We ran r2SCAN on an O atom (bonded to 1 In and 2 Ga at 1.81 to 2.08 Å) in amorphous InGaZnO4 of low density (5.24 g/cm³) (defect-free, quenched sample 6) (remark: such values missed their lab check; a learned potential made the glass) and found that its ¹⁷O C_Q is 5.11 MHz and its electric-field-gradient (EFG) asymmetry η is 0.22.